When the reaction HfCp(NMe2)3 → C11H22HfN3* + H* (by C-H scission; HfCp(NMe2)3 = (cyclopentadienyl)tris(dimethylamido)hafnium) at a full inhibitor layer of butanoic acid (bound by nPrCOOH → C4H7O2* + ½ H2; 6.1 per nm²), less one molecule per cell, on bare Cu(111) (1.48 nm² cell, gas at 10 Pa) is calculated with transition-state theory on r2SCAN+rVV10 (remark: not checked against measurements; a higher saddle may lie on the way; an unconfirmed saddle; the inhibitors move aside, over an unknown barrier; with estimated vibrations), the Arrhenius activation energy of the reaction from the adsorbed state at 250 °C is 2.55 eV, the log10(A / s⁻¹) for the reaction from the adsorbed state at 250 °C is 12.7, the log10 of the forward rate constant from the adsorbed state (s⁻¹) at 250 °C is -11.8 and the log10 of the reactive sticking coefficient at 250 °C is -26.2.

When the reaction N-H* + Hf(NMe2)4 → N-Hf(NMe2)3* + HNMe2 (Hf(NMe2)4 = tetrakis(dimethylamido)hafnium) at a full inhibitor layer of butanethiol (bound by BuSH + NH2* → C4H9S* + NH3; 3.4 per nm²), less one molecule per cell, on Si(100)-(2×1):NH2,H (one pair per dimer, NH2 confined to one side of the dimer row) (1.18 nm² periodic slab, gas held at 10 Pa) is calculated with transition-state theory on optB88-vdW//r2SCAN+rVV10 (remark: not checked against measurements; an unconfirmed saddle; with estimated vibrations), the Arrhenius activation energy of the reaction from the adsorbed state at 250 °C is 0.87 eV, the log10 of the forward rate constant from the adsorbed state (s⁻¹) at 250 °C is 0.2, the log10 of the back-reaction rate constant in s⁻¹ at 250 °C is 9.5 and the log10 of the reactive sticking coefficient at 250 °C is -8.8.

We ran transition-state theory on r2SCAN+rVV10 on the reaction MoF5* + H2 → MoHF4* + HF on MoF6-reacted amorphous MoO3 (4.1 OH/nm², molybdenum native-oxide model), i.e. after O-H* + MoF6 → O-MoF5* + HF (1.46 nm² periodic slab, gas held at 10 Pa) (remark: not checked against measurements; from a constrained structure, not a true saddle; one patch of a glass that a learned potential made; the precursor's own reaction is doubtful; with estimated vibrations) and found that its Arrhenius activation energy of the reaction from the adsorbed state at 250 °C is 1.45 eV, its log10(A / s⁻¹) for the reaction from the adsorbed state at 250 °C is 11.5, its log10 of the forward rate constant from the adsorbed state (s⁻¹) at 250 °C is -2.5 and its log10 of the reactive sticking coefficient at 250 °C is -15.2.

We ran transition-state theory on HSE06-D3(BJ)//r2SCAN+rVV10 on the reaction Ru(PhEt)* + H2 → RuH(PhEt)* + H* (with that H on an atom that held the fragment) on amorphous WO3 with 4.1 OH per nm² (a model of tungsten's native oxide), carrying the product of Ru(PhEt)(Et-chd) → Ru(PhEt)* + Et-chd (1.46 nm² cell, gas at 10 Pa) (remark: not checked against measurements; a lower path may exist; its electronic state is in doubt; one patch of a glass that a learned potential made; the precursor's own reaction is doubtful) and found that its Arrhenius activation energy of the reaction from the adsorbed state at 250 °C is 0.72 eV, its log10 of the forward rate constant from the adsorbed state (s⁻¹) at 250 °C is 5.3, its log10 of the back-reaction rate constant in s⁻¹ at 250 °C is 6.5 and its lg(rf / s⁻¹) per site, reverse reaction excluded, T = 250 °C is -2.4.